- Rh SIA diffusion along the Σ3(112)[1-10] STGB of CsCl-type RhAl: r2SCAN (remark: not checked against measurements) E_seg relative to the same defect in bulk RhAl (negative = bound) -2.70 eV